Computed values

According to r2SCAN meta-GGA, GaSb (F-43m, no. 216) (pulled along [111] under a steady isostatic pressure of 4 GPa, otherwise free to deform, stress and strain zeroed after pressurization) has a shortest interatomic distance d(Ga–Sb) at the highest stress for pairs that were neighbours before straining of 2.64 Å and a largest separation of initially neighbouring gallium and antimony atoms at the highest stress reached of 3.02 Å.